compound & symmetry & method & In–Se nearest-neighbor distance [Å] & Np–Se nearest-neighbor distance [Å] & Cs–Se nearest-neighbor distance [Å] \\
\hline
CsInNpSe$_3$ & P2$_1$/m, no. 11 & r2SCAN+rVV10 & 2.68 & 2.88 & 3.61 \\